DFT results

Calculations on Fe_Pt (next to 12 Cu) in AgCu8Pt3 [Pmmm] (1 of 12 replaced) with GGA-PBEsol yield a D(E) averaged from about 0.4 eV below to about 0.4 eV above EF of 0.479 states/eV per atom, a spin polarization near the Fermi level of -18.13 %, a net magnetic moment of the simulation cell (spin only) of 3.519 μB and a maximum spin magnetic moment on a single atom of 2.928 μB.
Calculations on Y3Cu9ZnGa5 [R32] (middle pair) with HSE (remark: doubtful: it includes the strain energy of another functional's geometry) yield an E_int of the pair (< 0 for attraction) of -0.002 eV.
Calculations on MgPbSe2 [R3m] with r²SCAN yield a cell parameter a of 4.031 angstrom and a c lattice constant of 21.28 angstrom.
With GAM, we obtain for a neutral Si vacancy (next to 9 Si, 4 Ti and 1 W) in Ti3WSi8 [C222] (24-atom cell) a D(E) averaged from about 0.4 eV below to about 0.4 eV above EF of 0.385 states/eV per atom.
Calculations on a (110)-oriented O6PtRa2Sr surface [Fm-3m] (9.1-Å-thick slab) with HSE03 yield a D(E) averaged from about 0.2 eV below to about 0.2 eV above EF of 0.342 states/eV per atom.
Calculations on the (100) surface of CaRhCoP2 [I-4m2] (3.9 Å film) with PBEsol+DMFT yield a highest long-lived on-site d-electron moment in the paramagnetic (PM) phase of 0.245 μB, a largest instantaneous d-shell magnetic moment of 1.371 μB and a m*/m_band of 1.247.
Calculations on P_Se (site 1 of 2) in Ir4LaSe8 [R-3m] (1 of 16 replaced) with r²SCAN yield a cell parameter a of 7.579 angstrom, a c lattice constant of 18.68 angstrom, an average distance from the impurity site to the 3 nearest atoms of 2.281 angstrom and a relative change in volume per atom of 0.356 %.
With GGA-PBEsol, we obtain for a (311)-oriented α-Li2O surface (9.7-Å-thick slab) an E_surf of 1.6 J m⁻².
Calculations on Cl2I2Nb [Immm] with GW (G0W0 from r²SCAN) yield a calculated largest eigenvalue gap in the neighborhood of the Fermi level of 1.985 eV and a calculated energy separation between the highest filled and lowest empty states of 1.985 eV.
Calculations on Hg_Al in Al2HfNb2 [P4/mbm] (1 of 12 replaced) with GGA-PBEsol yield a D(E) averaged from about 0.4 eV below to about 0.4 eV above EF of 0.700 states/eV per atom.
With GGA-PBEsol, we obtain for Zr_Ga^{0} (11-fold site) in Ga5MnZr [P4/mmm] (calculated in a cell of 28 atoms) a D(E) averaged from about 0.4 eV below to about 0.4 eV above EF of 0.555 states/eV per atom, a spin polarization near the Fermi level of -11.60 %, a net magnetic moment of the simulation cell (spin only) of 1.423 μB and a maximum spin magnetic moment on a single atom of 0.729 μB.
With r²SCAN, we obtain for a (100)-oriented AuGa2SnSr surface [Imm2] (8.7-Å-thick slab) (remark: doubtful) a D(E) averaged from about 0.2 eV below to about 0.2 eV above EF of 0.487 states/eV per atom.
With HSE, we obtain for Vac_Mg^{0} (6-fold site) in MgO4SnZn [Cm] (calculated in a cell of 28 atoms) (remark: doubtful) a calculated largest eigenvalue gap in the neighborhood of the Fermi level of 1.570 eV.
With DFT-LDA, we obtain for Ir2Mg3Y3Zn [P31m] a D(E) averaged from about 0.4 eV below to about 0.4 eV above EF of 0.642 states/eV per atom.
Calculations on In_Si in SiZr2 [I4/mcm] (1 of 8 replaced) with PET-OMat-S (machine-learned potential) yield a substitution energy E_sub of 2.2 eV.
With MS1, we obtain for Bi2GaHf4Zr2 [Amm2] (remark: doubtful: the cell isn't fully relaxed) a D(E) averaged from about 0.4 eV below to about 0.4 eV above EF of 0.403 states/eV per atom and an alloy formation enthalpy from the P-62m parent compounds Hf6GaBi2 and Zr6GaBi2 of -32.11 meV/atom.
With r²SCAN, we obtain for Mg_Ag (10-fold site) in Ag3Ba5 [Fmmm] (1 of 12 replaced) a D(E) averaged from about 0.4 eV below to about 0.4 eV above EF of 1.011 states/eV per atom.
Calculations on a (110)-oriented BrFOSn2 surface [Cmme] (7.7-Å-thick slab) with HSE yield an E_surf of 0.1 J m⁻².
With HSEsol, we obtain for a (11-20)-oriented MgS2Sc surface [R-3m] (10.8-Å-thick slab) (remark: doubtful: it includes the strain energy of another functional's geometry) an E_surf of 1.1 J m⁻².
Calculations on the (10-10) surface of V2W [P63/mmc] (4.2 Å film) with HSE12 yield a calculated Eg of 0.0 eV.
Calculations on KAgHfS3 [Cmcm] with PET-OMat-S (machine-learned potential) yield a cell volume per atom of 23 Å³/atom.
With PET-OMAD-S (machine-learned potential), we obtain for YAl2In3Te6 [C2/m] a Debye temperature ΘD from the average sound velocity of 184.9 K.
With HSE, we obtain for a (10-11)-oriented C8La surface [P6/mmm] (6.3-Å-thick slab) (remark: doubtful: it includes the strain energy of another functional's geometry) an E_surf of 1.4 J m⁻².
Calculations on the (10-11) surface of Nb3N2 [R-3c] (4.3 Å film) with GGA-PBEsol yield a work function φ of 3.4 eV.
With GGA-PBEsol, we obtain for PbPd8Sn3 [Pm] a ρ of 11.71 g/cm3, a ⟨dNN⟩ of 2.691 angstrom, a cell parameter a of 5.656 angstrom, a lattice parameter b of 4.327 angstrom, a c lattice constant of 8.199 angstrom and a cell angle beta (conventional cell) of 90.58 °.
Calculations on O5RuW [Amm2] with HSE yield a D(E) averaged from about 0.4 eV below to about 0.4 eV above EF of 0.157 states/eV per atom.
With HSE, we obtain for a (110)-oriented AgAuMg2 surface [Fm-3m] (13.8-Å-thick slab) a work function φ of 4.1 eV.
With GGA-PBEsol, we obtain for Ti_Nb^{0} in NbRuTiW [Pmmm] (calculated in a cell of 32 atoms) a D(E) averaged from about 0.4 eV below to about 0.4 eV above EF of 0.632 states/eV per atom.
Calculations on Pt_Zn (6-fold site) in Hf3NZn3 [Fd-3m] (1 of 12 replaced) with HISS yield a D(E) averaged from about 0.4 eV below to about 0.4 eV above EF of 0.441 states/eV per atom.
Calculations on Vac_Nb^{0} (site 5 of 5) in MoNb14Ta [P4/mmm] (calculated in a cell of 32 atoms) with r²SCAN yield a D(E) averaged from about 0.4 eV below to about 0.4 eV above EF of 1.176 states/eV per atom.
With PET-OMat-S (machine-learned potential), we obtain for Ga substituting for Zn in Y3ZnN [Pnma] (1 in 8) a substitution energy E_sub of -0.7 eV.
Calculations on Vac_H^{0} (site 3 of 3) in H6Mg2Sr [P4/mmm] (calculated in a cell of 72 atoms) with GGA-PBEsol yield a calculated largest eigenvalue gap in the neighborhood of the Fermi level of 1.275 eV and a calculated energy separation between the highest filled and lowest empty states of 0.608 eV.